Simulation summary

KAl(CO$_3$)$_2$ in R$\bar{3}$, species: CO2 / r2SCAN+rVV10 / energy required to liberate one CO$_2$ molecule 0.91 eV per molecule / mass loss as CO$_2$ in the first decomposition step 35.5 %